Within r2SCAN, PtZnSn in F-43m is found to have an average volume per atom of 19.5 Å^3/atom.

BaHf(PO4)2 in C2/m was studied in r2SCAN, where its high-frequency relative permittivity equals 2.83, its min. optical phonon freq. (Γ point) equals 46 cm-1 and its top of the phonon spectrum at Γ with the LO–TO correction applied equals 1197 cm-1.